Simulation summary

bare NiAl(110) surface, surface Al atom (bonded to 6 Ni and 3 Al, and to O of the adsorbate; level with the adsorbate-free surface's top heavy atom; one of 2 alike) beside reacted acetic acid (split into C2H3O (on Al and Ni) and OH (on Al and Ni)), θ = 1.08 nm⁻² / r2SCAN+rVV10 (remark: other products may be lower) / shortest Al–Ni bond length 2.43 angstrom / longest Al–Ni bond length 2.63 angstrom / smallest bonded Al–Al distance 2.83 angstrom / longest Al–Al bond length 2.99 angstrom / Al–O(ads) bond length 1.80 angstrom